Calculated properties

With r²SCAN, we obtain for a (010) slab of F5GaMg (space group C2221, orthorhombic) (top layer 2 F, then Mg) a surface energy of 0.8 J/m2. With r2SCAN+U, we obtain for a (1-10) slab of NiO9Se3Sr2 (space group P-1, triclinic) (top layer O, then SeO) a surface energy of 0.3 J/m2. With r²SCAN, we obtain for a (01-1) slab of aluminum vanadate (AlVO4) (space group P-1, triclinic) (top layer O, then 2 O) a surface energy of 0.6 J/m2. With r2SCAN+rVV10, we obtain for a (116) slab of AlGa2Sb3 (space group I-4m2, tetragonal) (top layer AlGa2Sb3, then AlGa2Sb3) a surface energy of 0.7 J/m2.